Calculated properties

compound & symmetry & theory & atomic volume [Å^3/atom] \\
\hline
Be$_3$SO$_2$ & No. 36 & vdW-DF3-opt2 & 9.0 \\
LaHgPO & No. 129 & hybrid DFT (HSE06) & 19.9 \\